Calculations on Li2In3Sn3 in P-3m1 with r²SCAN yield an rms Fermi velocity of 5.99 10⁵ m/s, an ω_p (E ∥ a) of 3.25 eV, an ω_p,b of 3.25 eV and an ω_p (E ∥ c) of 2.31 eV.
With r²SCAN, we obtain for MoScN₂ in P6₃/mmc an rms Fermi velocity of 3.08 10⁵ m/s, an ω_p (E ∥ a) of 4.38 eV, an ω_p,b of 4.38 eV, an ω_p (E ∥ c) of 3.90 eV and an ω_p,max/ω_p,min of 1.12.
With r²SCAN, we obtain for Te₄I in R3̄m an rms Fermi velocity of 9.51 10⁵ m/s, an ω_p (E ∥ a) of 7.24 eV, an ω_p,b of 7.24 eV and an ω_p (E ∥ c) of 5.36 eV.
With r²SCAN, we obtain for ScPb3 in Pm-3m an rms Fermi velocity of 8.32 10⁵ m/s, an ω_p (E ∥ a) of 6.58 eV, an ω_p,b of 6.58 eV and an ω_p (E ∥ c) of 6.58 eV.
With r²SCAN, we obtain for Au2SnSb in P-6m2 an rms Fermi velocity of 9.99 10⁵ m/s, an ω_p (E ∥ a) of 6.89 eV, an ω_p,b of 6.89 eV and an ω_p (E ∥ c) of 6.06 eV.
Calculations on cubic scandium trihydride with r²SCAN yield an rms Fermi velocity of 2.93 10⁵ m/s, an ω_p (E ∥ a) of 2.65 eV, an ω_p,b of 2.65 eV and an ω_p (E ∥ c) of 2.65 eV.
Calculations on Sc2GeTe in R-3m with r²SCAN yield an rms Fermi velocity of 5.76 10⁵ m/s, an ω_p (E ∥ a) of 2.23 eV, an ω_p,b of 2.23 eV and an ω_p (E ∥ c) of 2.07 eV.
Calculations on Hf₅Te₄ in I4/m with r²SCAN yield an rms Fermi velocity of 3.35 10⁵ m/s, an ω_p (E ∥ a) of 2.68 eV, an ω_p,b of 2.68 eV and an ω_p (E ∥ c) of 2.71 eV.
With r²SCAN, we obtain for AlW in P4/nmm an rms Fermi velocity of 5.59 10⁵ m/s, an ω_p (E ∥ a) of 5.18 eV, an ω_p,b of 5.18 eV and an ω_p (E ∥ c) of 2.99 eV.
Calculations on SnPd₅Ge₂ in I4/mcm with r²SCAN yield an rms Fermi velocity of 6.25 10⁵ m/s, an ω_p (E ∥ a) of 3.72 eV, an ω_p,b of 3.72 eV and an ω_p (E ∥ c) of 4.88 eV.
Calculations on LiZn2Ge in Fm-3m with r²SCAN yield an rms Fermi velocity of 10.36 10⁵ m/s, an ω_p (E ∥ a) of 8.07 eV, an ω_p,b of 8.07 eV and an ω_p (E ∥ c) of 8.07 eV.
With r²SCAN, we obtain for Cu₄SrAs₃ in P4/mmm an rms Fermi velocity of 5.65 10⁵ m/s.
With r²SCAN, we obtain for BeAlB4 in P6/mmm an rms Fermi velocity of 13.96 10⁵ m/s.
Calculations on Cu₇Ge in Pmn2₁ with r²SCAN yield an rms Fermi velocity of 7.66 10⁵ m/s, an ω_p (E ∥ a) of 5.38 eV, an ω_p,b of 5.42 eV and an ω_p (E ∥ c) of 5.72 eV.
With r²SCAN, we obtain for GeCl3 in R-3c an rms Fermi velocity of 3.73 10⁵ m/s, an ω_p (E ∥ a) of 2.34 eV, an ω_p,b of 2.34 eV and an ω_p (E ∥ c) of 2.58 eV.
With r²SCAN, we obtain for RuNb in P4/mmm an rms Fermi velocity of 4.78 10⁵ m/s.